DFT results

compound & space group & system & theory & result \\
\hline
InTi$_{3}$ & - & thin (10-10)-oriented layer, thickness of about 10 Å, with substitution of the outermost In by Al & PBEsol & mean distance to the nearest neighbour 2.807 Å; height between the outermost atoms 8.218 Å; distance from a replaced site to the nearest atom of the rest of the film 2.782 Å \\
Ba2Rh2Zn & R-3m & (11-20) surface, 6.7 Å film & r2SCAN & mean distance to the nearest neighbour 2.577 Å; distance between the film's outermost nuclei 5.456 Å; shortest distance between two atoms 2.497 Å \\
Zn$_{3}$PtSc$_{3}$Si$_{2}$ & P-62m & (10-10)-oriented surface, d$_{slab}$ = 11.3 Å & r2SCAN & mean distance to the nearest neighbour 2.578 Å; distance between the film's outermost nuclei 10.13 Å; shortest distance between two atoms 2.488 Å \\
Bi$_{2}$Sb$_{4}$SeTe$_{8}$ & C2/m & nanosheet, number of layers: 1 & r2SCAN+D3(BJ) & mean distance to the nearest neighbour 3.005 Å; height between the outermost atoms 7.420 Å; lattice constant a 4.268 Å; lattice constant b 22.21 Å \\